We ran r2SCAN+rVV10 on glassy Si₃₆.₂Ca₄.₅O₂₄.₃N₃₅ (remark: a learned potential made the glass; this method failed its lab check; its conductivities tend to be low) and found that its Allen-Feldman thermal conductivity (600 K) is 1.39 W/(m K). We ran r2SCAN+rVV10 on glassy germanium-antimony-sulfur (31 at.% Ge, 11 at.% Sb and 58 at.% S) (remark: a learned potential made the glass; this method failed its lab check; its conductivities tend to be low) and found that its Allen-Feldman thermal conductivity (100 K) is 0.173 W/(m K), its Allen-Feldman thermal conductivity (150 K) is 0.193 W/(m K), its Allen-Feldman thermal conductivity (200 K) is 0.203 W/(m K), its Allen-Feldman thermal conductivity (250 K) is 0.208 W/(m K), its Allen-Feldman thermal conductivity (400 K) is 0.216 W/(m K) and its Allen-Feldman thermal conductivity (500 K) is 0.217 W/(m K). We ran r2SCAN+rVV10 on glassy silicon-antimony-tellurium (18 at.% Si, 19 at.% Sb and 63 at.% Te) (remark: a learned potential made the glass; this method failed its lab check; its conductivities tend to be low) and found that its Allen-Feldman thermal conductivity (600 K) is 0.125 W/(m K). We ran r2SCAN+rVV10 on glassy Si-Al-Zr-O (cation ratio Si:Al:Zr = 59:30:11) (remark: a learned potential made the glass; the cells have voids; this method failed its lab check; its conductivities tend to be low) and found that its Allen-Feldman thermal conductivity (600 K) is 1.01 W/(m K). When glassy Ta-Y-O (cation ratio Ta:Y = 71:29) is calculated with r2SCAN+rVV10 (remark: a learned potential made the glass; this method failed its lab check; its conductivities tend to be low), the Allen-Feldman thermal conductivity (100 K) is 0.370 W/(m K), the Allen-Feldman thermal conductivity (150 K) is 0.499 W/(m K), the Allen-Feldman thermal conductivity (200 K) is 0.591 W/(m K), the Allen-Feldman thermal conductivity (250 K) is 0.658 W/(m K), the Allen-Feldman thermal conductivity (400 K) is 0.769 W/(m K) and the Allen-Feldman thermal conductivity (500 K) is 0.806 W/(m K). When glassy (Zr₀.₇Si₀.₃)O₂ is calculated with r2SCAN+rVV10 (remark: a learned potential made the glass; this method failed its lab check; its conductivities tend to be low), the Allen-Feldman thermal conductivity (100 K) is 0.434 W/(m K), the Allen-Feldman thermal conductivity (150 K) is 0.607 W/(m K), the Allen-Feldman thermal conductivity (200 K) is 0.730 W/(m K), the Allen-Feldman thermal conductivity (250 K) is 0.817 W/(m K), the Allen-Feldman thermal conductivity (400 K) is 0.960 W/(m K) and the Allen-Feldman thermal conductivity (500 K) is 1.01 W/(m K). When glassy Zr-Ta-O (cation ratio Zr:Ta = 53:47) is calculated with r2SCAN+rVV10 (remark: a learned potential made the glass; this method failed its lab check; its conductivities tend to be low), the Allen-Feldman thermal conductivity (100 K) is 0.417 W/(m K), the Allen-Feldman thermal conductivity (150 K) is 0.576 W/(m K), the Allen-Feldman thermal conductivity (200 K) is 0.693 W/(m K), the Allen-Feldman thermal conductivity (250 K) is 0.778 W/(m K), the Allen-Feldman thermal conductivity (400 K) is 0.918 W/(m K) and the Allen-Feldman thermal conductivity (500 K) is 0.962 W/(m K). We ran r2SCAN+rVV10 on glassy indium-germanium-selenium-sulfur (16 at.% In, 18 at.% Ge, 37 at.% Se and 29 at.% S) (remark: a learned potential made the glass; this method failed its lab check; its conductivities tend to be low) and found that its Allen-Feldman thermal conductivity (600 K) is 0.175 W/(m K). We ran r2SCAN+rVV10 on amorphous Zr74Si26 oxide (remark: a learned potential made the glass; this method failed its lab check; its conductivities tend to be low) and found that its Allen-Feldman thermal conductivity (100 K) is 0.443 W/(m K), its Allen-Feldman thermal conductivity (150 K) is 0.617 W/(m K), its Allen-Feldman thermal conductivity (200 K) is 0.739 W/(m K), its Allen-Feldman thermal conductivity (250 K) is 0.826 W/(m K), its Allen-Feldman thermal conductivity (400 K) is 0.967 W/(m K) and its Allen-Feldman thermal conductivity (500 K) is 1.01 W/(m K). When glassy ITZO (In:Zn:Sn = 39:32:29) is calculated with r2SCAN+rVV10 (remark: a learned potential made the glass; this method failed its lab check; its conductivities tend to be low), the Allen-Feldman thermal conductivity (100 K) is 0.446 W/(m K), the Allen-Feldman thermal conductivity (150 K) is 0.586 W/(m K), the Allen-Feldman thermal conductivity (200 K) is 0.683 W/(m K), the Allen-Feldman thermal conductivity (250 K) is 0.750 W/(m K), the Allen-Feldman thermal conductivity (400 K) is 0.851 W/(m K) and the Allen-Feldman thermal conductivity (500 K) is 0.881 W/(m K). When glassy Al₂₉Hf₉.₁Si₃.₃O₃₈.₆N₁₉.₉ is calculated with r2SCAN+rVV10 (remark: a learned potential made the glass; this method failed its lab check; its conductivities tend to be low), the Allen-Feldman thermal conductivity (100 K) is 0.386 W/(m K), the Allen-Feldman thermal conductivity (150 K) is 0.613 W/(m K), the Allen-Feldman thermal conductivity (200 K) is 0.794 W/(m K), the Allen-Feldman thermal conductivity (250 K) is 0.932 W/(m K), the Allen-Feldman thermal conductivity (400 K) is 1.17 W/(m K) and the Allen-Feldman thermal conductivity (500 K) is 1.25 W/(m K). We ran r2SCAN+rVV10 on glassy Si₂₃.₄Al₉.₂Ca₅.₈O₅₁.₇N₉.₉ (remark: a learned potential made the glass; this method failed its lab check; its conductivities tend to be low) and found that its Allen-Feldman thermal conductivity (100 K) is 0.448 W/(m K), its Allen-Feldman thermal conductivity (150 K) is 0.647 W/(m K), its Allen-Feldman thermal conductivity (200 K) is 0.787 W/(m K), its Allen-Feldman thermal conductivity (250 K) is 0.889 W/(m K), its Allen-Feldman thermal conductivity (400 K) is 1.06 W/(m K) and its Allen-Feldman thermal conductivity (500 K) is 1.13 W/(m K). We ran r2SCAN+rVV10 on amorphous Si91Ti9 oxide (remark: a learned potential made the glass; this method failed its lab check; its conductivities tend to be low) and found that its Allen-Feldman thermal conductivity (600 K) is 1.11 W/(m K). We ran r2SCAN+rVV10 on glassy Si₀.₆₀₅N₀.₃₉₅:H (14 at.% H, density 2.393 g/cm³) (remark: a learned potential made the glass; this method failed its lab check; its conductivities tend to be low) and found that its Allen-Feldman thermal conductivity (600 K) is 0.972 W/(m K). We ran r2SCAN+rVV10 on glassy Si₀.₉₂₃N₀.₀₇₇:H (22 at.% H, density 1.981 g/cm³) (remark: a learned potential made the glass; this method failed its lab check; its conductivities tend to be low) and found that its Allen-Feldman thermal conductivity (100 K) is 0.325 W/(m K), its Allen-Feldman thermal conductivity (150 K) is 0.419 W/(m K), its Allen-Feldman thermal conductivity (200 K) is 0.473 W/(m K), its Allen-Feldman thermal conductivity (250 K) is 0.506 W/(m K), its Allen-Feldman thermal conductivity (400 K) is 0.550 W/(m K) and its Allen-Feldman thermal conductivity (500 K) is 0.562 W/(m K). When glassy germanium-silicon-antimony-tellurium (36 at.% Ge, 17 at.% Si, 16 at.% Sb and 31 at.% Te) is calculated with r2SCAN+rVV10 (remark: a learned potential made the glass; this method failed its lab check; its conductivities tend to be low), the Allen-Feldman thermal conductivity (600 K) is 0.165 W/(m K). We ran r2SCAN+rVV10 on glassy SiN₀.₃₁₆ (density 2.463 g/cm³) (remark: a learned potential made the glass; this method failed its lab check; its conductivities tend to be low) and found that its Allen-Feldman thermal conductivity (600 K) is 0.904 W/(m K). We ran r2SCAN+rVV10 on glassy Si₃₈Zr₂.₉O₁₄.₂N₄₅ (remark: a learned potential made the glass; this method failed its lab check; its conductivities tend to be low) and found that its Allen-Feldman thermal conductivity (600 K) is 1.51 W/(m K). We ran r2SCAN+rVV10 on glassy germanium-silicon-selenium (44 at.% Ge, 23 at.% Si and 33 at.% Se) (remark: a learned potential made the glass; this method failed its lab check; its conductivities tend to be low) and found that its Allen-Feldman thermal conductivity (600 K) is 0.253 W/(m K). When amorphous Ta48Al27Hf25 oxide is calculated with r2SCAN+rVV10 (remark: a learned potential made the glass; this method failed its lab check; its conductivities tend to be low), the Allen-Feldman thermal conductivity (600 K) is 0.878 W/(m K). When glassy P/La-doped SiO₂ (12 cation % P and 10 cation % La) is calculated with r2SCAN+rVV10 (remark: a learned potential made the glass; this method failed its lab check; its conductivities tend to be low), the Allen-Feldman thermal conductivity (600 K) is 0.909 W/(m K). When glassy Sn-In-Al-O (cation ratio Sn:In:Al = 68:21:11) is calculated with r2SCAN+rVV10 (remark: a learned potential made the glass; this method failed its lab check; its conductivities tend to be low), the Allen-Feldman thermal conductivity (600 K) is 0.912 W/(m K). When glassy IZO (In:Zn = 77:23) is calculated with r2SCAN+rVV10 (remark: a learned potential made the glass; this method failed its lab check; its conductivities tend to be low), the Allen-Feldman thermal conductivity (100 K) is 0.462 W/(m K), the Allen-Feldman thermal conductivity (150 K) is 0.599 W/(m K), the Allen-Feldman thermal conductivity (200 K) is 0.693 W/(m K), the Allen-Feldman thermal conductivity (250 K) is 0.755 W/(m K), the Allen-Feldman thermal conductivity (400 K) is 0.848 W/(m K) and the Allen-Feldman thermal conductivity (500 K) is 0.875 W/(m K). When glassy germanium-antimony-tellurium (34 at.% Ge, 36 at.% Sb and 30 at.% Te) is calculated with r2SCAN+rVV10 (remark: a learned potential made the glass; this method failed its lab check; its conductivities tend to be low), the Allen-Feldman thermal conductivity (600 K) is 0.168 W/(m K). When glassy antimony-tellurium (41 at.% Sb and 59 at.% Te) is calculated with r2SCAN+rVV10 (remark: a learned potential made the glass; this method failed its lab check; its conductivities tend to be low), the Allen-Feldman thermal conductivity (600 K) is 0.162 W/(m K). We ran r2SCAN+rVV10 on glassy germanium-tellurium-selenium (18 at.% Ge, 72 at.% Te and 10 at.% Se) (remark: a learned potential made the glass; this method failed its lab check; its conductivities tend to be low) and found that its Allen-Feldman thermal conductivity (100 K) is 0.118 W/(m K), its Allen-Feldman thermal conductivity (150 K) is 0.122 W/(m K), its Allen-Feldman thermal conductivity (200 K) is 0.124 W/(m K), its Allen-Feldman thermal conductivity (250 K) is 0.124 W/(m K), its Allen-Feldman thermal conductivity (400 K) is 0.125 W/(m K) and its Allen-Feldman thermal conductivity (500 K) is 0.125 W/(m K). When glassy (Al₀.₈₇La₀.₁₃)₂O₃ is calculated with r2SCAN+rVV10 (remark: a learned potential made the glass; this method failed its lab check; its conductivities tend to be low), the Allen-Feldman thermal conductivity (100 K) is 0.467 W/(m K), the Allen-Feldman thermal conductivity (150 K) is 0.732 W/(m K), the Allen-Feldman thermal conductivity (200 K) is 0.935 W/(m K), the Allen-Feldman thermal conductivity (250 K) is 1.09 W/(m K), the Allen-Feldman thermal conductivity (400 K) is 1.34 W/(m K) and the Allen-Feldman thermal conductivity (500 K) is 1.42 W/(m K). When glassy silicon-antimony-tellurium-selenium (13 at.% Si, 20 at.% Sb, 35 at.% Te and 32 at.% Se) is calculated with r2SCAN+rVV10 (remark: a learned potential made the glass; this method failed its lab check; its conductivities tend to be low), the Allen-Feldman thermal conductivity (600 K) is 0.133 W/(m K). When glassy P-doped SiO₂ (20 cation % P) is calculated with r2SCAN+rVV10 (remark: a learned potential made the glass; this method failed its lab check; its conductivities tend to be low), the Allen-Feldman thermal conductivity (100 K) is 0.430 W/(m K), the Allen-Feldman thermal conductivity (150 K) is 0.596 W/(m K), the Allen-Feldman thermal conductivity (200 K) is 0.713 W/(m K), the Allen-Feldman thermal conductivity (250 K) is 0.798 W/(m K), the Allen-Feldman thermal conductivity (400 K) is 0.952 W/(m K) and the Allen-Feldman thermal conductivity (500 K) is 1.01 W/(m K). When amorphous In57Hf24Zn12Ga7 oxide is calculated with r2SCAN+rVV10 (remark: a learned potential made the glass; this method failed its lab check; its conductivities tend to be low), the Allen-Feldman thermal conductivity (600 K) is 0.926 W/(m K). When glassy Al-Si-O (cation ratio Al:Si = 74:26) is calculated with r2SCAN+rVV10 (remark: a learned potential made the glass; this method failed its lab check; its conductivities tend to be low), the Allen-Feldman thermal conductivity (100 K) is 0.488 W/(m K), the Allen-Feldman thermal conductivity (150 K) is 0.752 W/(m K), the Allen-Feldman thermal conductivity (200 K) is 0.954 W/(m K), the Allen-Feldman thermal conductivity (250 K) is 1.10 W/(m K), the Allen-Feldman thermal conductivity (400 K) is 1.36 W/(m K) and the Allen-Feldman thermal conductivity (500 K) is 1.44 W/(m K). When glassy germanium-arsenic-sulfur (6 at.% Ge, 15 at.% As and 79 at.% S) is calculated with r2SCAN+rVV10 (remark: a learned potential made the glass; this method failed its lab check; its conductivities tend to be low), the Allen-Feldman thermal conductivity (100 K) is 0.143 W/(m K), the Allen-Feldman thermal conductivity (150 K) is 0.155 W/(m K), the Allen-Feldman thermal conductivity (200 K) is 0.161 W/(m K), the Allen-Feldman thermal conductivity (250 K) is 0.164 W/(m K), the Allen-Feldman thermal conductivity (400 K) is 0.168 W/(m K) and the Allen-Feldman thermal conductivity (500 K) is 0.169 W/(m K).